Simulation summary

Compound  Symmetry  System  Theory  Remark  Result
Zn2SnO4  P4_122  boron atom occupying a tin lattice site  DFT-r2SCAN  this charge state isn't settled  Q_Bader(B), q = +3 2.42 e
zinc-blende ZnTe  -  boron atom occupying a tellurium lattice site  r2SCAN+rVV10  -  Q_Bader(B), q = +1 -0.34 e; Q_Bader(B), q = 0 -0.39 e
rhombohedral Bi2Se3  R-3m  boron atom occupying a selenium lattice site, at the 3a Wyckoff position with 6 Bi nearest neighbours, average distance 3.07 Å  r2SCAN+rVV10  this charge state isn't settled  Q_Bader(B), q = +5 0.84 e; Q_Bader(B), q = +3 0.82 e; Q_Bader(B), q = -3 -1.00 e